Simulation summary

Q: What does r2SCAN+rVV10 give for an orthorhombic (Pca2_1) Hf0.5Zr0.5O2(001) ferroelectric capacitor with Ti-terminated TiN(111) electrodes at zero bias (8 cation planes thick, ordered alloy, rock-salt TiN strained to fit the film, abrupt single-domain model, polarization counted from cubic fluorite, with 1 O removed for each outermost cation at its top interface, at the bottom electrode) (remark: this method missed its lab check; a band edge is near the Fermi level in r2SCAN+rVV10, so carriers may spill into the film; electrons in the film probably pin an interface's barrier; includes any change in the interface's bonding)?
A: The n-type Schottky barrier for P away from the electrode relative to P toward it is 0.42 eV.

Q: What does PBEsol with a finer k-mesh on r2SCAN+rVV10 geometries give for a Pca2_1 Hf0.5Zr0.5O2(111) ferroelectric capacitor with Pt(111) electrodes under short-circuit boundary conditions (6 cation planes thick, ordered alloy, fcc Pt strained to fit the film, abrupt single-domain model, polarization counted from cubic fluorite, with 1/2 O added and 1/2 H added for each outermost cation at its top interface, at the bottom electrode) (remark: the same calculation in r2SCAN+rVV10 missed its lab check; an electrode reconstructed; includes any change in the interface's bonding)?
A: The n-type Schottky barrier for P away from the electrode relative to P toward it is 0.10 eV.

Q: What does PBEsol on r2SCAN+rVV10 geometries give for the Mo(110)/w-Al0.67Sc0.33N(0001)/Mo(110) capacitor in short circuit (8 cation planes thick, ordered alloy with zigzag chains of the rarer cation, bcc Mo strained to fit the film, abrupt single-domain model, with W in place of the metal of the electrode's first plane at its top interface, at the bottom electrode) (remark: the same calculation in r2SCAN+rVV10 missed its lab check; includes any change in the interface's bonding)?
A: The n-type Schottky barrier for P away from the electrode relative to P toward it is -0.32 eV.